DFT results

[RPBE] monoclinic RuIr2Te6 in C2/m (remark: −2.17 eV on another face): adsorption energy of O less that of OOH by RPBE = -1.83 eV
[RPBE] keithconnite (Pd20Te7) (remark: −1.92 eV on another face): adsorption energy of O less that of OOH by RPBE = -2.14 eV